Simulation summary

* (100) orthorhombic Zn4Au4La3 surface [Immm, No. 71], top layer Zn4Au4La3, then Zn4Au4La3: r2SCAN specific surface energy 1.12 J/m2
* monoclinic Sr6SeS5 [C2/m, No. 12], sulfur self-interstitial: HSE06 charge-state transition level (2+/+) referenced to the VBM 0.00 eV, charge-state transition level (2+/+) under the CBM 3.35 eV, charge-state transition level (+/0) referenced to the VBM 0.19 eV, charge-state transition level (+/0) under the CBM 3.16 eV, charge-state transition level (0/2-) referenced to the VBM 3.25 eV, charge-state transition level (0/2-) under the CBM 0.11 eV